Crystal	Space group	Theory	Result
ordered GeSe0.5S1.5	No. 8	r2SCAN+rVV10 shifted to the HSE06 gap	photon energy at which the direct absorption coefficient reaches 1 μm⁻¹ 3.32 eV; calculated absorption onset energy minus bandgap 0.66 eV; photon energy at which the direct absorption coefficient reaches 10 μm⁻¹ 3.84 eV; optical absorption coefficient for vertical transitions at a wavelength of 589 nm 0.00 per μm; ideal solar cell efficiency for a 0.5 μm thick absorber with direct absorption only 2.0 %
MgYSb	No. 139	r2SCAN+rVV10	optical reflectivity R at 450 nm 42 %; optical reflectivity R at 550 nm 38 %; optical reflectivity R at 633 nm 36 %; optical reflectivity R at 650 nm 36 %